optB88-vdW//rev-vdW-DF2 predicts that the reaction 4/3 AlH3(N(CH3)3)(g) + MoCl4(g) → Mo(s) + 4/3 AlCl3(g) + 4/3 N(CH3)3(g) + 2 H2(g) (remark: this method missed its lab check, putting depositions too far uphill) has a ZPE-uncorrected reaction energy (electronic energies only) of -3.28 eV, a thermodynamic driving force as ΔG of reaction at 200 °C, each gas at 1 bar of -4.62 eV, a thermodynamic driving force as ΔG of reaction at 300 °C, each gas at 1 bar of -4.88 eV and a thermodynamic driving force as ΔG of reaction at 400 °C, each gas at 1 bar of -5.14 eV.

r2SCAN+rVV10//rev-vdW-DF2 predicts that the reaction Rh(MeCp)(chd)(g) + 9/4 (CH3)3CNH2(g) → Rh(s) + 75/8 C2H4(g) + 9/4 HCN(g) (chd: 1,3-cyclohexadiene) (remark: this method missed its lab check, putting depositions too far uphill) has a ZPE-uncorrected reaction energy (electronic energies only) of 11.32 eV, a thermodynamic driving force as ΔG of reaction at 200 °C, each gas at 1 bar of 3.74 eV, a thermodynamic driving force as ΔG of reaction at 300 °C, each gas at 1 bar of 2.35 eV and a thermodynamic driving force as ΔG of reaction at 400 °C, each gas at 1 bar of 0.97 eV.

RPBE//rev-vdW-DF2 predicts that the reaction IrCp(CO)2(g) + 1/4 CH3OH(g) → Ir(s) + CpH(g) + 9/4 CO(g) (remark: this method missed its lab check, putting depositions too far uphill) has a ZPE-uncorrected reaction energy (electronic energies only) of 1.60 eV, a thermodynamic driving force as ΔG of reaction at 200 °C, each gas at 1 bar of 0.06 eV, a thermodynamic driving force as ΔG of reaction at 300 °C, each gas at 1 bar of -0.22 eV and a thermodynamic driving force as ΔG of reaction at 400 °C, each gas at 1 bar of -0.50 eV.

RPBE//rev-vdW-DF2 predicts that the reaction Ru(CH2CHCHCH2)(CO)3(g) + 3/4 CH3CH(CH3)OH(g) → Ru(s) + 3/4 CH3C(CH2)OH(g) + 1/4 CH2CHCHCH2(g) + 3 CH2CO(g) (remark: this method missed its lab check, putting depositions too far uphill) has a ZPE-uncorrected reaction energy (electronic energies only) of 3.18 eV, a thermodynamic driving force as ΔG of reaction at 200 °C, each gas at 1 bar of 1.16 eV, a thermodynamic driving force as ΔG of reaction at 300 °C, each gas at 1 bar of 0.79 eV and a thermodynamic driving force as ΔG of reaction at 400 °C, each gas at 1 bar of 0.42 eV.